{"compound": "Al2Y", "space_group": "Fd-3m, #227", "system": "V_AlV_Y", "method": "DFT (r2SCAN)", "remark": "this method missed its lab check on diffusion in compounds", "diffusion barrier [eV]": 0.94, "Q (formation plus migration), stoichiometric crystal at 300 °C [eV]": 4.07}
{"compound": "a-InGaZnO4 (6.9 OH/nm²)", "system": "Cl atom (bonded to Ta; Cl-Ta 2.29 Å; one of 2 alike) of intact adsorbed TaCl5, adsorbed at an areal density of 0.86/nm²", "method": "r2SCAN on r2SCAN+rVV10 geometries", "remark": "one small patch, and a learned potential made the glass; the surface is metastable, as it has a lower form; at best metastable, as a reacted form is lower; a bond of the surface opens", "Bader atomic charge q(Cl) in the electronic ground state [e]": -0.52, "net Bader charge of the core-ionized chlorine atom, core-hole charge included [e]": 0.11, "Bader electrons gained by the adsorbate upon core-hole creation (overestimates the charge transfer)": 0.19, "max–min spread in initial-state Cl 2p3/2 chemical shifts among like atoms [eV]": 0.12}
{"compound": "gas-phase dissociative electron attachment e⁻ + AlMe2(NH2) → AlMe(NH2) + CH3⁻", "method": "r2SCAN-D4//ωB97X-D3(BJ)", "remark": "not checked against measurements", "thermodynamic threshold (T = 0 K) [eV]": 3.42}
{"compound": "SiO2/4H-SiC(1-100) interface", "system": "C atom (bonded to 3 Si at 1.78 to 1.81 Å; 1.9 Å from the defect's centre; 1.2 Å into the 4H-SiC from the interface) at interstitial H (charge -1; 0.6 Å into the amorphous SiO2 from the interface) in a stack", "method": "r2SCAN ΔSCF on HSE06 geometries", "remark": "atoms' shifts narrowly missed their lab check; one small model of the interface; the H stays a proton, with its electrons on the stack's own atoms", "C 1s CLS vs. the mean BE inside defect-free 4H-SiC [eV]": -2.01}
{"compound": "H-covered diamond(111)", "system": "reaction H* + H* → H2(g) (recombinative desorption) at two neighbouring top atoms (C-H and C-H), 0.88 nm² supercell", "method": "r2SCAN+rVV10", "H-H distance at the transition state (a bond that the reaction forms) [Å]": 0.81, "C-H distance at the transition state (a bond that the reaction breaks, shorter of two) [Å]": 1.97, "C-H distance at the transition state (a bond that the reaction breaks, longer of two) [Å]": 1.99, "imaginary wavenumber of the transition state (lower limit) [cm-1]": 631}
{"compound": "Mg-Hf co-doped wurtzite AlN with 8.33% Mg and 8.33% Hf on the cation sites", "system": "(0001) growth plane, +2% biaxial strain, disorder represented by a single quasi-random Al40Mg4Hf4N48 supercell", "method": "r2SCAN+rVV10", "average Born effective charge of N perpendicular to the c axis [e]": -2.59, "average Born effective charge of N along the c axis [e]": -2.82}
{"compound": "gaseous SeHBr", "system": "name: bromohydridoselenium", "method": "B2GP-PLYP-D3(BJ)//ωB97X-D3(BJ)", "remark": "not checked against measurements; spin-contaminated", "negative-ion vertical detachment energy [eV]": 3.13}
{"compound": "CuAl2 (copper dialuminide)", "space_group": "I4/mcm, #140", "system": "B diffusing interstitially, highest saddle point on the [001] migration path, B adjacent to 4 Al and 2 Cu", "method": "DFT (r2SCAN)", "net Bader charge of boron [e]": -2.31, "boron atomic volume V from Bader partitioning [Å^3]": 17.2}